At the LAK on r2SCAN geometries level, V-substituted 4H-SiC (P63mc, 2.78% of C atoms replaced, dopant density 1.3×10²¹ cm⁻³) (neutral charge state, periodic dopant images, hexagonal site coordinated by 4 Si, cell held at the pristine r2SCAN lattice, point symmetry m (Cs), SOC neglected) (remark: not checked against measurements; another form is close in energy, and other methods may prefer it) shows a theoretical centroid of the lowest majority-spin V-d-derived gap state relative to E_VBM of 0.53 eV, a theoretical bottom of the lowest majority-spin V d level in the gap (above the valence band edge) of 0.32 eV, a theoretical top of the lowest V d in-gap level, majority spin, above the VBM of 0.74 eV, a filling of the lowest spin-majority V d state in the bandgap of 100 % and a share on V of the lowest majority-spin V d level in the gap of 49 %.